Simulation summary

amorphous InGaZnO₄ with 6.9 OH/nm², reaction O-H* + O-GaMe2* → (O)2GaMe* + CH4 (later ligand exchange; following O-H* + GaMe3 → O-GaMe2* + CH4; the grafted Ga is bonded to two O of the surface), 1.16 nm² surface cell | HSE06-D3(BJ)//r²SCAN+rVV10 (remark: r2SCAN+rVV10 missed its lab check on barriers; one patch of a glass that a learned potential made; other bonds change too) | activation barrier: 1.38 eV | reverse barrier (from the adsorbed products): 0.95 eV | overall barrier (largest rise from any state to a later one, desorption included): 1.46 eV
clean m-HfO₂(1̄11), surface Hf atom (bonded to 6 O, and to O of the adsorbate; 1.3 Å below the adsorbate-free surface's top heavy atom; one of 2 alike) beside intact adsorbed acetic acid, adsorbate coverage of 0.76 per nm² | HSE06 ΔSCF on r²SCAN+rVV10 geometries (remark: its lab check passed, but had no case like this; its calibration, in a metal, may not carry over; at best metastable, as a reacted form is lower; less sure for a transition metal in a compound) | core-level Hf 4f7/2 binding energy (from the vacuum level of the adsorbate-free surface, calibrated to one measured line): 21.59 eV
IrY₃ [Pnma, orthorhombic], structure optimized with r2SCAN, axes chosen so that b > a > c | r2SCAN | ballistic conductance per area (across the (111) plane): 0.234 ×10¹⁵ S/m²
clean CoSi₂(111) with the surface stacking sequence Si/Co/Si, C atom (bonded to 3 H and N; one of 8 alike) of intact adsorbed Zr(NMe2)4, adsorbate coverage of 0.91 per nm² | PBEsol ΔSCF on r²SCAN+rVV10 geometries (remark: not checked against measurements) | core-level C 1s binding-energy shift (relative to C bonded to 3 H and N in gaseous Zr(NMe2)4, after adding the adsorbate-free surface's work function): -0.18 eV
eighth transition state in the aqueous cleavage of the Si-N bond of SiF3-NHSiH3 (a cluster model of silicon nitride) by water (helped by H2PO4⁻), 3 further explicit waters, etchant at 1 mol/L, associative path; at this point: Si-N breaks | ωB97M-V/SMD//B3LYP-D4 | Si-N Wiberg bond order (bond to the leaving group): 0.03 | intrinsic atomic orbital charge on the central Si: 2.00 e | intrinsic atomic orbital charge on the leaving N: -1.03 e
polar orthorhombic (Pca21) HfO2 with La on 3.12% of the cation sites and F on 1.56% of the anion sites, stress-free, one quasi-random Hf31LaO63F cell, single domain, axis 1 the long one and 3 along the polarization as counted from fluorite | HSE06 (remark: not checked against measurements) | elastic constant C11: 366 GPa | elastic constant C22: 410 GPa | elastic constant C33: 399 GPa | elastic constant C23: 133 GPa | elastic constant C13: 105 GPa | elastic constant C12: 142 GPa
clean anatase TiO₂(101), surface O atom (bonded to H and 2 Ti; donating an H bond to Br; level with the adsorbate-free surface's top heavy atom) beside reacted HBr (split into Br (on Ti) and H (on O)), adsorbate coverage of 0.86 per nm² | r²SCAN on r²SCAN+rVV10 geometries (remark: other products may be lower) | Bader charge of O (ground state): -1.25 e | Bader charge of O (with the core hole, counting its charge): -0.80 e
hydroxylated (1̄11) surface of monoclinic ZrO₂, with 4.5 bridging OH groups per nm², reaction SiMe2(NMe2)2 → SiMe2(NMe2)* + NMe2* (SiMe2(NMe2)2 = bis(dimethylamino)dimethylsilane), 1.33 nm² supercell | r²SCAN+rVV10 (remark: this method missed its lab check on barriers; a lower path may exist; includes a rearrangement of the surface) | activation barrier (from the adsorbed state): 1.72 eV